Sr4PdAg intermetallic in C2/c, monoclinic
functional: r²SCAN
electrons per atom (filled shells, Pd 4d): 9.7
band centre from the Fermi level (filled shells, Pd 4d): -2.83 eV
electrons per atom (filled shells, Ag 4d): 9.9
band centre from the Fermi level (filled shells, Ag 4d): -4.98 eV

Y2AgAu4Al3 intermetallic in P-4m2, tetragonal
functional: r²SCAN
permittivity at 633 nm (ε1): -12
permittivity at 633 nm (ε2): 8.8